First-principles data

Q: What does r²SCAN+rVV10 give for polar orthorhombic (Pca21) Hf0.75Zr0.25O2 with Gd on 6.25% of the cation sites and compensating vacancies on 1.56% of the O sites (stress-free, one quasi-random Hf23Zr7Gd2O63 cell)?
A: The effective coordination number of gadolinium is 6.4, the mean bond distance of Gd to its bonded neighbours is 2.292 Å, the effective coordination number of hafnium is 6.7, the mean bond distance of Hf to its bonded neighbours is 2.130 Å, the effective coordination number of zirconium is 6.6 and the mean bond distance of Zr to its bonded neighbours is 2.142 Å.

Task: estimate the r²SCAN+rVV10 result for Gd-doped monoclinic ZrO2 (P21/c) with Gd on 12.5% of cation sites and charge-compensating vacancies on 3.12% of O sites (ε_xx = ε_yy = +2% referred to the polar phase's (001) plane, this phase's own lowest-energy orientation, one SQS realization, Zr28Gd4O62).
Answer: effective coordination number of gadolinium 6.6, mean bond distance of Gd to its bonded neighbours 2.311 Å, effective coordination number of zirconium 6.5, mean bond distance of Zr to its bonded neighbours 2.137 Å, effective coordination number of oxygen 3.3 and mean bond distance of O to its bonded neighbours 2.151 Å